Task: estimate the GLLB-SC result for MgCdSSe (space group No. 160) (uniaxial strain ε = +1.2% along [0001]).
Answer: computed direct band gap 3.200 eV

Q: What does GGA-PBE give for WAl4 (space group I4/m) (+2.4% biaxial strain in the (100) plane) (remark: doubtful: the cells may differ in a second way, such as a distortion that only some of them made, so their differences needn't come from the stated change)?
A: The near-Fermi-level density of states (DOS, window half-width ≈ 0.2 eV) is 0.368 states/eV per atom, the ΔE vs. the undeformed cell is 0.753 meV atom⁻¹ and the mean in-plane stress (negative in compression) is 1.601 GPa.